First-principles data

GaS on SnS was studied in r2SCAN+rVV10, where its binding energy equals 14.90 meV/Å², its spacing equals 3.476 Å and its interface dipole equals -0.053 eV.

Within r2SCAN+rVV10, monolayer SnSe2 stacked on monolayer HfS2 is found to have a binding energy of 13.18 meV/Å², a spacing of 3.422 Å and an interface dipole of -0.047 eV.

monolayer GeSe stacked on monolayer ZrNI was studied in r2SCAN+rVV10, where its binding energy equals 16.95 meV/Å², its spacing equals 3.543 Å and its interface dipole equals 0.119 eV.

monolayer SnSb2Te4 stacked on monolayer Sb2Te2Se was studied in r2SCAN+rVV10, where its binding energy equals 15.64 meV/Å², its spacing equals 3.559 Å and its interface dipole equals -0.099 eV.